crystal	symmetry	system	functional	remark	result
NaSrTeI	R3m	-	SCAN	-	calculated Eg (direct) 3.135 eV
ordered BaGa0.5Al0.5	R3m, rhombohedral	under biaxial strain of +3% in the (0001) plane	SCAN	-	electronic density of states near the Fermi level (within about 0.2 eV) 0.534 states/eV per atom
ordered Mo0.25W0.75C	Cm, monoclinic	-	PET-OMat-S (machine-learned potential)	-	E_form 0.31 eV per atom
Ga2Al4N3As3	Pmm2	-	r²SCAN	-	lowest zone-center optical phonon frequency (negative if imaginary) 64.45 cm^-1
GaAlPAs	R3m	-	SG4	-	E_form -0.36 eV per atom
AuSeO3	P-1	-	BEEF-vdW	doubtful: it relaxed to a cell whose proportions differ from the given one's by over 8%	electron effective mass 1.13 m0
Al2NiMo	Fm-3m, cubic	under biaxial strain of +2% in the (001) plane	BEEF-vdW	-	electronic density of states near the Fermi level (within about 0.2 eV) 0.907 states/eV per atom; average Fermi velocity 3.544 10⁵ m/s; direction-averaged ωp 5.295 eV; unscreened plasma energy in the basal plane 5.378 eV; unscreened plasma frequency along c 5.126 eV; ρ0λ averaged over transport directions 7.293 10⁻¹⁶ Ω m²
Lu4Pt4AlGa	C2/m	-	GGA-PBEsol	-	B0 133 GPa